DFT results

Task: estimate the DFT-PBE result for PbVO2Se [No. 123].
Answer: formation energy -1.2 eV per atom

Q: What does DFT-PBE give for TiNbMoSi6 [No. 3] (remark: doubtful: it includes the strain energy of another functional's geometry)?
A: The formation energy is -0.5 eV per atom.